First-principles data

GaAs (gallium monoarsenide), point defect Li_Ga; HSE06 hybrid DFT (remark: a further charge may be stable); highest stable charge: 0.00 e; lowest stable charge: -2 e
Pt (platinum) (Fm3̄m, cubic), cleavage along the (110) plane, cleaved between atomic layers spaced 1.39 Å apart; r2SCAN meta-GGA (remark: a lower, probably false magnetic state was set aside); density of broken bonds: 54.7 per nm²; longitudinal elastic stiffness along the plane's normal: 336 GPa
gas-phase reaction TaF5(PMe3) → TaF5 + PMe3; a collision-limit estimate on r²SCAN-D4//PBE0-D3(BJ) (remark: not checked against measurements); log10 of an upper bound on the high-pressure rate constant in s⁻¹ (200 °C): 4.1; log10 of an upper bound on the high-pressure rate constant in s⁻¹ (300 °C): 6.4; log10 of an upper bound on the high-pressure rate constant in s⁻¹ (400 °C): 8.0
Ru segregant at the Ti-terminated Mo(110)/TiN(111) coincidence interface, one solute atom per 0.98 nm², with TiN strained 0.2% and -2.7% to fit a 14:13 surface-cell match at 0.8° rotation; r2SCAN meta-GGA (remark: this method missed its lab check; an idealized interface, with no sites tried inside the TiN); Rice-Wang change in the work of separation per solute atom (negative if embrittling) (solute on the TiN fracture surface): 0.27 eV; change in the work of separation per area (solute on the TiN fracture surface): 0.04 J/m²
gaseous Fe(NO)⁺, triplet, cation of: nitrosyliron; B2GP-PLYP-D3(BJ)//ωB97X-D3(BJ); electronic energy of the quintet relative to the triplet: 0.12 eV
amorphous multicomponent oxide with In, Ga and Zn cations in a mole ratio of 4:2:3, O atom (bonded to 2 In, 1 Ga and 1 Zn; 3.52 Å from the defect) at interstitial H (charge -1; as a hydroxyl; nearest metals Ga at 2.2 Å, Zn at 2.2 Å, Ga at 2.5 Å, Zn at 2.6 Å and In at 3.1 Å); HSE06 on r²SCAN geometries (remark: such values missed their lab check; a learned potential made the glass; metals trap two of the electrons, and in HSE06 such forms are almost never as stable as charge +1; includes a lasting rearrangement of the glass); quadrupole coupling C_Q of ¹⁷O: 2.60 MHz
BN (F-43m), interstitial Zn; DD-RSH-CAM; distance from the Zn atom to its nearest neighbour, N (charge +2): 1.74 Å
gaseous PbMe2⁻, doublet, anion of: dimethyllead; ωB97X-D3(BJ); Pb-C distance (center to ligand): 2.333 Å; C-Pb-C angle: 90 degrees
Si(111), with one H on each top Si atom, ordered monolayer of the alkene C14H25F3 (Si-H* + R-CH=CH2 → Si-CH2CH2R*, R = 12,12,12-trifluorododecyl), 3.13 molecules per nm², 2 per cell; r²SCAN+rVV10 on rev-vdW-DF2 geometries (remark: this kind of calculation missed its lab check; such changes were mostly too negative); change in work function on coating (the step in the vacuum level, with no band bending): -0.09 eV
InGaZnO₄ (indium gallium zinc oxide) (P2/m, monoclinic), point defect Nᵢ, cation-ordered cell, lowest-energy image of the migration path; DFT (PBEsol) (remark: a rival form or path lies close; not checked against measurements); lowest principal value of the elastic dipole (positive if it expands the crystal) (charge +3, Fermi level at the valence band top): 11.4 eV; middle principal value of the elastic dipole (positive if it expands the crystal) (charge +3, Fermi level at the valence band top): 23.9 eV; highest principal value of the elastic dipole (positive if it expands the crystal) (charge +3, Fermi level at the valence band top): 35.4 eV
dried a-SiO₂ with strained, exposed Si atoms and 1.4 free OH groups per nm², C atom (in C5H5; bonded to H and 2 C; one of 4 alike) of reacted MgCp2 (split into C5H5Mg (on O) and C5H5 (on Si)), adsorbed at a surface density of 0.69 × 10¹⁴ per cm²; r²SCAN ΔSCF on r²SCAN+rVV10 geometries (remark: not checked against measurements; one small patch, and a learned potential made the glass; the surface is metastable, as it has a lower form; other products may be lower); core-level C 1s binding-energy shift (relative to C bonded to H, 2 C and Mg in gaseous MgCp2): 0.11 eV; initial-state part of the C 1s shift (relative to C bonded to H, 2 C and Mg in gaseous MgCp2): 0.74 eV; final-state (screening) part of the C 1s shift (relative to C bonded to H, 2 C and Mg in gaseous MgCp2): -0.63 eV
Al_Hf–V_O complex at the head-to-tail 90° (011) domain wall in orthorhombic Pca21 Hf₀.₅Zr₀.₅O₂, a twin that exchanges b and c, by the operation (a,c,b), cations ordered in planes that alternate along a, charge +1, defect at (0, 0, 0) and (0.25, -0.25, -0.25) of the non-polar parent's cell, 3-fold O site, one defect per 75 Å² of wall; HSE06 on r²SCAN+rVV10 geometries (remark: not checked against measurements; the periodic cell distorts the wall's potential step; the wall slides freely from some places; uncorrected for its images' field, which can attract the wall); binding energy to the wall (positive if they attract): 0.805 eV
Laves phase Bi₂Cs, r2SCAN-optimized geometry; r²SCAN+SOC (remark: without dispersion, so weakly bound layers or chains may lie too far apart); mean Fermi velocity: 7.74 ×10⁵ m/s
reaction Ru(cymene)* → Ru(cyclo[C(CH(CH2)(CH3))CHCHC(CH3)CHCH])* + H* on Ru(10-15), cymene: p-cymene; rev-vdW-DF2; C-H distance in the transition state (breaking bond): 1.49 Å; magnitude of the transition state's imaginary frequency (rigid slab): 908 cm-1; net Bader charge on the adsorbate in the transition state: -0.33 e; zero-point correction to the forward barrier: -0.14 eV
θ-CuAl₂ with W substituted on Cu sites at the (101)[010] symmetric tilt grain boundary, area per solute atom of 0.92 nm²; DFT (PBEsol) (remark: not checked against measurements; a lower structure of the clean boundary exists); segregation energy from a substitutional site in bulk CuAl2 (negative if bound) (most stable site): -0.10 eV
the aqueous half-reaction [Fe(CN)6]³⁻ + e⁻ ⇌ [Fe(CN)6]⁴⁻, ligand, in any protonation state: cyanide; LC-ωPBE-D3(BJ)/SMD//B3LYP-D4 with no outer waters and a literature proton hydration energy (remark: the same calculation in ωB97M-V/SMD missed its lab check; the method's mean absolute error on like measurements is 0.44 V; a species' energy may be somewhat high, as it was relaxed in another filling of its open shell); standard reduction potential vs SHE: -0.16 V